the aqueous cleavage of the Si-N bond of SiF3-N(SiH3)2 (a cluster model of silicon nitride) by F⁻, 4 further explicit waters, etchant at 1 mol/L, an alternative to the lowest path found, associative path by ωB97M-V/SMD//B3LYP-D4 (remark: this method missed its lab check; rough, as a constrained structure stands in for a saddle; ωB97M-V's Si-N barriers are far below those from measured etch rates) => Gibbs energy barrier at 25 °C (largest rise from the reactants or any minimum reached first) 54.9 kJ/mol
reaction of the Cl⁻ anion with MoO2(OH)–OMoO2OH (model compound for MoO3) that cleaves the Mo–O linkage in water, 3 further explicit waters, etchant at 1 mol/L, an alternative to the lowest path found, a path on which the metal first binds the new group by ωB97M-V/SMD//B3LYP-D4 (remark: this method missed its lab check; the metal has fewer neighbors than in many solids, so may react far more easily than its film; the metal may hold too few waters; ωB97M-V's barriers on metals are below measured ones; forms with a further bridge, which can be much lower, were left out) => Gibbs energy barrier at 25 °C (largest rise from the reactants or any minimum reached first) 49.2 kJ/mol
the aqueous cleavage of the Si-H bond of Si(SiH3)3-H (a cluster model of silicon) by OH⁻, 4 further explicit waters, etchant at 1 mol/L, associative path by PBE0-D3(BJ)/SMD//B3LYP-D4 (remark: this method missed its lab check) => Gibbs energy barrier at 25 °C (largest rise from the reactants or any minimum reached first) 70.8 kJ/mol, log10 of the Eyring rate per bond in s⁻¹ (25 °C, 1 mol/L of etchant) 0.4
wet-etch step in which water, helped by H3PO4, breaks the Si-Si bond of Si(OH)2-Si on an edge of a ten-atom silicon cluster terminated by H (cluster model of the (100) Si face), 3 further explicit waters, etchant at 1 mol/L, associative path by ωB97M-V/SMD//B3LYP-D4 (remark: this method missed its lab check) => Gibbs energy barrier at 25 °C (largest rise from the reactants or any minimum reached first) 86.2 kJ/mol, log10 of the Eyring rate per bond in s⁻¹ (25 °C, 1 mol/L of etchant) -2.3, log10 of the second-order Eyring rate constant per bond in L mol⁻¹ s⁻¹ (25 °C, dilute limit) -2.3
aqueous reaction SiF3-NHSiH3 + HF2⁻ (Si–N scission, SiN_x cluster model), 6 further explicit waters, etchant at 1 mol/L, an alternative to the lowest path found, associative path by ωB97M-V/SMD//B3LYP-D4 (remark: this method missed its lab check; the vibrations don't confirm a saddle; ωB97M-V's Si-N barriers are far below those from measured etch rates) => Gibbs energy barrier at 25 °C (largest rise from the reactants or any minimum reached first) 35.5 kJ/mol
breaking of the Si-O bond in a cluster model of SiO2, Si(OSiH3)(OH)2-OSiH3, on reaction with HF2⁻ in the aqueous phase, 2 further explicit waters, etchant at 1 mol/L, associative path by LC-ωPBE-D3(BJ)/SMD//B3LYP-D4 (remark: this method missed its lab check) => Gibbs energy barrier at 25 °C (largest rise from the reactants or any minimum reached first) 51.6 kJ/mol, log10 of the Eyring rate per bond in s⁻¹ (25 °C, 1 mol/L of etchant) 3.8
attack of the F⁻ ion on Si(SiH3)3–Cl (a cluster mimicking halogen-etched silicon) with Si–Cl bond cleavage under aqueous conditions, 2 further explicit waters, etchant at 1 mol/L, associative path by ωB97M-V/SMD//B3LYP-D4 (remark: this method missed its lab check; rough, as its top isn't a saddle) => Gibbs energy barrier at 25 °C (largest rise from the reactants or any minimum reached first) 25.1 kJ/mol, log10 of the Eyring rate per bond in s⁻¹ (25 °C, 1 mol/L of etchant) 8.4
Si-Si bond of Si(OH)2-Si on an edge of an H-terminated ten-atom silicon cluster (a (100) surface model), oxidized by H2O2 in the presence of F⁻ in water, 3 further explicit waters, etchant at 1 mol/L, its parts already together, an alternative to the lowest path found, multistep oxidation by LC-ωPBE-D3(BJ)/SMD//B3LYP-D4 (remark: this method missed its lab check) => Gibbs energy barrier at 25 °C (largest rise from the reactants or any minimum reached first) 91.8 kJ/mol
the aqueous cleavage of the Ge-O bond of Ge(GeH3)2(OH)-OGeH3 (a cluster model of germanium's native oxide) by HF2⁻, 3 further explicit waters, etchant at 1 mol/L, associative path by r2SCAN-D4/SMD//B3LYP-D4 (remark: this method missed its lab check) => Gibbs energy barrier at 25 °C (largest rise from the reactants or any minimum reached first) 41.1 kJ/mol, log10 of the Eyring rate per bond in s⁻¹ (25 °C, 1 mol/L of etchant) 5.6
Zr-N bond-breaking reaction in wet etching of an oxidized zirconium nitride surface (modeled as the cluster ZrF3-NHZr(OH)3) by aqueous HF2⁻, 3 further explicit waters, etchant at 1 mol/L, a path on which the metal first binds the new group by LC-ωPBE-D3(BJ)/SMD//B3LYP-D4 (remark: this method missed its lab check; the metal has fewer neighbors than in many solids, so may react far more easily than its film; the metal may hold too few waters; ωB97M-V's barriers on metals are below measured ones; forms with a further bridge, which can be much lower, were left out) => Gibbs energy barrier at 25 °C (largest rise from the reactants or any minimum reached first) 65.2 kJ/mol, log10 of the Eyring rate per bond in s⁻¹ (25 °C, 1 mol/L of etchant) 1.4
aqueous cleavage of the Si-N bond of the silicon oxynitride cluster model Si(OSiH3)3-NHSiH3 by HF with HCl, 3 further explicit waters, etchant at 1 mol/L, its parts already together, associative path by ωB97M-V/C-PCM//B3LYP-D4 (remark: this method missed its lab check; ωB97M-V's Si-N barriers are far below those from measured etch rates) => Gibbs energy barrier at 25 °C (largest rise from the reactants or any minimum reached first) 32.4 kJ/mol, log10 of the Eyring rate per bond in s⁻¹ (25 °C, 1 mol/L of preassociated etchant) 7.1
the aqueous oxidation of the Si-Ge bond of SiH2(GeH3)-GeH3 (a cluster model of SiGe) by HO2⁻, no further explicit waters, etchant at 1 mol/L, multistep oxidation by ωB97M-V/SMD//B3LYP-D4 (remark: this method missed its lab check; another path, with a much lower barrier, may be taken instead; with so few waters the barrier may be far off; ωB97M-V's barriers for Ge and SiGe are far above those from measured etch rates) => Gibbs energy barrier at 25 °C (largest rise from the reactants or any minimum reached first) 34.0 kJ/mol, log10 of the Eyring rate per bond in s⁻¹ (25 °C, 1 mol/L of etchant) 6.8